Computed values

Within WC, CdAgLiGeSe₃Te [P1, No. 1] (remark: doubtful: it includes the strain energy of another functional's geometry) is found to have an enthalpy of mixing ΔH_mix from the Cm end members Li₂CdGeSe₃Te and Ag₂CdGeSe₃Te of -1.440 meV/atom.
Within optB88-vdW, Pt substituting for B in zinc-blende BP [F-43m] (1 in 27) (remark: doubtful: it includes the strain energy of another functional's geometry) is found to have a substitutional energy of 3.26 eV.